| Crystal | Space group | System | Theory | Result |
|---|---|---|---|---|
| Fe2PtB2 | Cmmm | (010) surface | r2SCAN | surface energy γ 2.23 J/m2 |
| LiMg4RhF12 | I41md | (100) surface | r2SCAN | CO adsorption energy E_ads from the exchange-correlation functional used in this trial -0.63 eV; internal bond length r of CO(ads) 1.119 Å |
| HgSnF6 | R-3 | - | evGW0 from r2SCAN | smallest direct gap from eigenvalue self-consistent GW0 6.64 eV |
| Ni13Pd4PtIn6N4 | Pmm2 | - | r2SCAN | calculated density 10.04 g/cc; E_hull (compound itself excluded from the hull) 57 meV per atom; cohesion energy 4.33 eV/atom; Fermi-level density of states 0.41 per eV per atom |
| Ta4MnSi3 | I4/mcm | - | r2SCAN | total magnetic moment per atom 0.00 μB per atom |
| Hf3Pb2C2 | P-3m1 | - | r2SCAN | calculated density 11.94 g/cc; cohesion energy 6.34 eV/atom; Fermi-level density of states 0.624 per eV per atom |
| Rb2MnGaN4 | P2/c | - | HSE06 | calculated E_g^dir 1.07 eV |
| NaCl-type yttrium monosulphide | - | (001) face | r2SCAN+rVV10 | surface energy γ 0.83 J/m2 |
| ZnH(OH) | P2_1 | (001) face | r2SCAN+rVV10 | surface energy γ 0.57 J/m2 |
| Ba2FeWO8 | I-4 | - | r2SCAN | formation enthalpy -2.35 eV/atom |
| TiHg2 | I4/mmm | (001) face, slab: large | r2SCAN | DFT-r2SCAN adsorption energy of atomic fluorine -0.12 eV |
| NaFe10Co12Bi2 | Pmmm | - | r2SCAN | calculated density 8.19 g/cc; E_hull (compound itself excluded from the hull) 38 meV per atom; cohesion energy 4.53 eV/atom; Fermi-level density of states 0.32 per eV per atom |
| RbSr2GdSn12O16 | P3 | - | r2SCAN | calculated density 5.76 g/cc; E_hull (compound itself excluded from the hull) 75 meV per atom; cohesion energy 4.70 eV/atom |
| K8Tl3Ta2O6F9 | I4mm | - | r2SCAN | atomic volume 18.1 A^3/atom |
| Ti6Ru7Be | R-3 | (41-50) face | r2SCAN | E_vac − E_F 4.15 eV |
| diantimony pentoxide | C2/c | (100) face | r2SCAN | adsorption energy of H2O at a cation site -1.06 eV; adsorption energy of NH3 at a cation site -1.40 eV; E_ads(H2O) − E_ads(NH3) on a metal or metalloid ion 0.34 eV |